compound & case & functional & remark & zinc-67 quadrupolar coupling C_Q [MHz] & asymmetry ηQ of the quadrupole coupling tensor \\
\hline
a-InGaZnO4 obtained at a quenching rate of 270 K ps⁻¹ & Zn atom (with a share of the trapped electrons; neighbours O at 1.90, 1.97 and 2.48 Å; nearest metal Zn at 2.68 Å; 1.4 Å from the defect) at an O vacancy (charge 0; the missing O was bonded to 1 In and 2 Zn; nearest metals Zn at 1.4 Å, In at 1.7 Å, Zn at 1.8 Å, In at 3.2 Å and Zn at 3.5 Å) & HSE06 on r²SCAN geometries & such values missed their lab check; a learned potential made the glass; the structure isn't a minimum in HSE06 & 42.4 & 0.34 \\